First-principles data

We ran RPA+rSE@PBEsol//r²SCAN+rVV10 on NH3* on rutile SnO2(110) fluorinated with 4.7 on-top and 4.7 bridging F per nm² (molecular adsorption, coverage 0.78 nm⁻²) (remark: not checked against measurements; depends on the slab's thickness) and found that its electronic adsorption energy ΔE_ads, exothermic negative is -1.19 eV.

When tungsten at an interstitial site (W(i)) in GaN (total magnetic moment 0 μB for q = +4 and 1 μB for q = +3, metastable configuration at q = +4) is calculated with HISS (remark: such values missed their lab check), the luminescence band width at 0 K for capture of an electron by the defect with charge +4 is 0.37 eV.

When a 5-monolayer-thick MoS2 film stacked AbA/BcB/AbA/CaC/AcA from bottom to top (site order: bottom to top, uppercase = anion) is calculated with r²SCAN+rVV10 (remark: not checked against measurements), the V_2 − V_1 (mean electrostatic potential at each layer's atoms, layers numbered from the bottom) is -45.9 mV, the interlayer electron transfer from layer 1 up to layer 2 is 1.70 ×10¹² cm⁻², the V_3 − V_2 (mean electrostatic potential at each layer's atoms, layers numbered from the bottom) is 55.6 mV, the interlayer electron transfer from layer 2 up to layer 3 is -1.79 ×10¹² cm⁻², the V_4 − V_3 (mean electrostatic potential at each layer's atoms, layers numbered from the bottom) is 55.2 mV and the interlayer electron transfer from layer 3 up to layer 4 is -1.77 ×10¹² cm⁻².

We ran LAK ΔSCF on r²SCAN geometries on a Ga atom (neighbours O at 1.90, 1.91, 1.95 and 2.04 Å; H at 1.58 Å; nearest metal Ga at 2.81 Å; 1.58 Å from the defect) at interstitial H (charge -1; as H on metal; nearest metals Ga at 1.6 Å, Zn at 2.0 Å, Zn at 2.4 Å, Ga at 3.1 Å and Zn at 3.1 Å) in non-crystalline InGaZnO4 formed by cooling at 3 kelvin per picosecond (remark: not checked against measurements; a learned potential made the glass; usually not the lowest form at this charge; without the cell's charged background, about 0.2 eV higher per unit of positive charge) and found that its Ga 2p XPS binding energy shift vs. the mean over Ga atoms in the defect-free film is -0.38 eV.

We ran a collision-limit estimate on ωB97M(2)//PBE0-D3(BJ) with Lindemann falloff on the gas-phase reaction OCHCHCO → CHCHO + CO (remark: not checked against measurements; a species has a lower, rearranged form; the products need a change of spin) and found that its log10 of the upper-bound first-order rate constant (s⁻¹) at 300 °C under 100 Pa of N2 is -12.4.

We ran r²SCAN+rVV10//rev-vdW-DF2 on CH2NCH2 adsorbed on Si-terminated PtSi(011) (axes b < a < c) (remark: the same calculation in rev-vdW-DF2 missed its lab check) and found that its formation energy referenced to gas-phase CH4, NH3 and H2 is 2.32 eV.

We ran r²SCAN+rVV10 on P42/nmc tetragonal ZrO2 containing 37.5% tin on the metal sites (zero external stress, random alloy modelled by one Zr20Sn12O64 SQS) and found that its effective coordination number of Sn is 5.7, its average length of bonds to Sn is 2.061 Å, its effective coordination number of Zr is 6.1, its average length of bonds to Zr is 2.132 Å, its effective coordination number of O is 2.9 and its average length of bonds to O is 2.104 Å.

We ran r²SCAN+rVV10 on polar orthorhombic (Pca21) HfO2 (clamped to the polar phase's (101) plane at -3% biaxial strain, in its own lowest orientation) (remark: not checked against measurements) and found that its shortest cell edge in the pseudocubic setting is 4.868 Å, its bpc (apc ≤ bpc ≤ cpc) is 5.034 Å and its maximum pseudocubic lattice parameter is 5.231 Å.

When cyclo[CH2CH2CH2CH2CH2CH2CH2CH2] adsorbed on Al-terminated θ-CuAl2(001) is calculated with optB88-vdW//rev-vdW-DF2 (remark: the same calculation in rev-vdW-DF2 missed its lab check on binding energies), the adsorption free energy in the harmonic approximation at 200 °C and 10 Pa is 0.55 eV, the adsorption free energy in the harmonic approximation at 300 °C and 10 Pa is 0.80 eV and the adsorption free energy in the harmonic approximation at 400 °C and 10 Pa is 1.04 eV.

When an O atom (bonded to 1 In, 1 Ga and 2 Zn; 3.13 Å from the defect) at interstitial H (charge -1; as a hydroxyl; nearest metals Zn at 2.5 Å, Zn at 2.6 Å, Zn at 2.7 Å, Ga at 2.8 Å and Ga at 2.8 Å) in a-InGaZnO (In:Ga:Zn = 1:3:6) is calculated with r²SCAN (remark: not checked against measurements; a learned potential made the glass; metals trap two of the electrons, and in HSE06 such forms are almost never as stable as charge +1; without the cell's charged background, about 0.2 eV higher per unit of positive charge; with the core hole its sign may differ), the initial-state contribution to the O 1s binding energy shift from the average over O atoms in the defect-free film is -0.26 eV and the initial-state ΔBE(O 1s) vs. the same atom without the defect is -0.25 eV.

When Ta at the Σ11 (113)[1-10] symmetric tilt grain boundary in bcc Mo (one solute atom per 0.99 nm²) is calculated with GGA-PBEsol (remark: the same calculation in r2SCAN missed its lab check), the segregation energy at the most stable site, relative to a substitutional site in bulk Mo (negative = favorable segregation) is -0.42 eV.

We ran HISS + transition-state theory with a kT/h prefactor on O vacancy near the amorphous Al2O3/amorphous In3GaZn2O8 interface (2.4 Å into the amorphous In3GaZn2O8 from interface 2, total charge +2, reaction: H in the O vacancy + H on a nearby anion → the vacancy + H2) (remark: one path at one site in one model; not checked against measurements) and found that its log10(kf/s⁻¹) with zero-point energy correction at 125 °C is -1.6, its log10(kf/s⁻¹) with zero-point energy correction at 400 °C is 4.6, its log10 k_−1 (k_−1 in s⁻¹, reverse step, ZPE-corrected) at 125 °C is 7.3 and its log10 k_−1 (k_−1 in s⁻¹, reverse step, ZPE-corrected) at 400 °C is 9.8.